First-principles data

ωB97M-V//ωB97X-D3(BJ) run on gaseous BMe(PH3), name: methyl(phosphine)boron (remark: not checked against measurements; a ground state's spin is unsure) finished: first vertical ionization energy = 6.63 eV, adiabatic electron affinity = 0.25 eV
ωB97M-V//ωB97X-D3(BJ) run on gaseous Ge(allyl)2, name: bis(allyl)germanium (remark: not checked against measurements) finished: first vertical ionization energy = 7.91 eV, adiabatic ionization energy (AIE) = 7.48 eV, electron affinity (adiabatic, anion rearranged) = 0.47 eV, vertical detachment energy (VDE) of the structurally rearranged anion = 1.03 eV
ωB97M-V//ωB97X-D3(BJ) run on gaseous In(OH), name: hydroxoindium (remark: not checked against measurements) finished: first vertical ionization energy = 9.16 eV, adiabatic ionization energy (AIE) = 9.10 eV
r2SCAN-D4//ωB97X-D3(BJ) run on gaseous MoCpH(CO)2, name: dicarbonyl(cyclopentadienyl)hydridomolybdenum (remark: not checked against measurements; a ground state's spin is unsure) finished: first vertical ionization energy = 7.51 eV, adiabatic ionization energy (AIE) = 7.28 eV, VEA = 1.47 eV, adiabatic electron affinity = 1.94 eV
r2SCAN-D4//ωB97X-D3(BJ) run on gaseous Se(NH2)(NEtMe), name: amido(ethylmethylamido)selenium (remark: not checked against measurements) finished: first vertical ionization energy = 8.24 eV
PBE0-D3(BJ)//ωB97X-D3(BJ) run on gaseous MoCl4(PMe3)2, name: tetrachlorobis(trimethylphosphine)molybdenum (remark: not checked against measurements) finished: first vertical ionization energy = 7.63 eV, adiabatic ionization energy (AIE) = 7.14 eV, VEA = 2.31 eV, adiabatic electron affinity = 2.63 eV, vertical detachment energy (VDE) of the anion = 2.84 eV
PBE0-D3(BJ)//ωB97X-D3(BJ) run on gaseous Si(nPr)(OMe), name: methoxo(propyl)silicon (remark: not checked against measurements) finished: first vertical ionization energy = 7.93 eV, adiabatic ionization energy (AIE) = 7.44 eV, adiabatic electron affinity = 0.30 eV, vertical detachment energy (VDE) of the anion = 0.48 eV
ωB97M-V//ωB97X-D3(BJ) run on gaseous InH2(SiMe3), name: dihydrido(trimethylsilyl)indium (remark: not checked against measurements) finished: first vertical ionization energy = 8.60 eV, IP_ad (cation is a complex of weakly interacting fragments) = 6.69 eV, VEA = 0.41 eV, adiabatic electron affinity = 0.67 eV, vertical detachment energy (VDE) of the anion = 1.21 eV
PBE0-D3(BJ)//ωB97X-D3(BJ) run on gaseous HfCl(NH2)3, name: triamidochlorohafnium (remark: not checked against measurements) finished: first vertical ionization energy = 9.15 eV, adiabatic ionization energy (AIE) = 8.51 eV
r2SCAN-D4//ωB97X-D3(BJ) run on gaseous Zr(SH)3, name: tris(sulfanyl)zirconium (remark: not checked against measurements) finished: first vertical ionization energy = 7.30 eV, adiabatic ionization energy (AIE) = 6.93 eV, VEA = 1.01 eV, electron affinity (adiabatic, anion rearranged) = 3.26 eV, vertical detachment energy (VDE) of the structurally rearranged anion = 4.50 eV
r2SCAN-D4//ωB97X-D3(BJ) run on gaseous Ge(OMe)3, name: trimethoxogermanium (remark: not checked against measurements) finished: first vertical ionization energy = 8.03 eV, adiabatic ionization energy (AIE) = 7.19 eV, VEA = 1.42 eV, adiabatic electron affinity = 2.40 eV, vertical detachment energy (VDE) of the anion = 3.04 eV
B2GP-PLYP-D3(BJ)//ωB97X-D3(BJ) run on gaseous AlMe2(nPr), name: dimethyl(propyl)aluminium finished: first vertical ionization energy = 9.15 eV, adiabatic ionization energy (AIE) = 8.24 eV